DFT results

| crystal | space group | case | method | remark | result |
|---|---|---|---|---|---|
| LaTaO4 | Cmmm | - | DFT-PBEsol | - | m_e* 0.79 mₑ |
| lanthanum aluminum oxide LaAlO3 | Imma | - | DFT-PBEsol | doubtful | minimum optical phonon frequency ω_min at the Γ point (imaginary modes negative) 46.01 1/cm |
| nickel aluminum arsenide Ni2AlAs | Pmn2_1 | (001) in-plane biaxial strain of +1.6% | DFT (LDA) | - | electronic density of states near the Fermi level (within about 0.2 eV) 0.289 states/eV per atom; E_strained − E_unstrained 4.615 meV per atom; average of the two in-plane principal stresses (tension taken as positive) 3.454 GPa |
| tantalum tungsten sulfide TaWS4 | - | free-standing 2D crystal, +0.75% in-plane uniaxial strain perpendicular to the shortest lattice vector | DFT-PBE | - | WF 5.80 eV |
| titanium platinum selenide TiPtSe4 | P-3m1 | (0001) in-plane biaxial strain of +2% | rev-vdW-DF2 | - | out-of-plane strain normal to (0001) -2.000 % |
| magnesium zinc selenide Mg7ZnSe8 | Cmmm | - | HSE03 | - | calculated band-gap energy 1.70 eV |
| lutetium aluminum selenide LuAlSe3 | C2/m | - | PBE0@PBE | - | calculated lowest direct band-gap energy E_dir 2.929 eV |
| tin zinc oxide SnZnO2 | P3m1 | - | revPBE | - | minimum optical phonon frequency ω_min at the Γ point (imaginary modes negative) 49.53 1/cm |